Simulation summary

According to r2SCAN+rVV10, PdPtSe4 (P2/m) has an average interband ε₂ between 800 and 2500 nm of 34.
At the DFT-r2SCAN level, La6IrGe2 (P-62m) shows an average interband ε₂ between 800 and 2500 nm of 44.
According to DFT-r2SCAN, Y4AlGe4 (C2/m) has an average interband ε₂ between 800 and 2500 nm of 25.
According to DFT-r2SCAN, LaCo2As2 (I4/mmm) has an average interband ε₂ between 800 and 2500 nm of 25.
According to DFT-r2SCAN, SrYIn (P4/nmm) has an average interband ε₂ between 800 and 2500 nm of 19.
According to DFT-r2SCAN, orthorhombic nickel monogermanide (Pnma) has an average interband ε₂ between 800 and 2500 nm of 24.
According to DFT-r2SCAN, NiPt2Au (P4mm) has an average interband ε₂ between 800 and 2500 nm of 55.
At the DFT-r2SCAN level, SrYAuSi3 (Fmmm) shows an average interband ε₂ between 800 and 2500 nm of 15.
According to DFT-r2SCAN, Ta2NbAu2 (I4/mmm) has an average interband ε₂ between 800 and 2500 nm of 30.
At the DFT-r2SCAN level, Y2Ni4GeSb3 (P-4m2) shows an average interband ε₂ between 800 and 2500 nm of 26.
According to DFT-r2SCAN, HfRuGe (P-62m) has an average interband ε₂ between 800 and 2500 nm of 21.
At the DFT-r2SCAN level, Cu2AuZn2 (C2/m) shows an average interband ε₂ between 800 and 2500 nm of 29.
According to DFT-r2SCAN, CoNiPd2 (P4/mmm) has an average interband ε₂ between 800 and 2500 nm of 32.
At the DFT-r2SCAN level, Y2AgO2 (I4/mmm) shows an average interband ε₂ between 800 and 2500 nm of 5.4.
At the DFT-r2SCAN level, Pd4CuAu3 (I4/mmm) shows an average interband ε₂ between 800 and 2500 nm of 28.
At the DFT-r2SCAN level, SrCa2Ga6 (P6/mmm) shows an average interband ε₂ between 800 and 2500 nm of 14.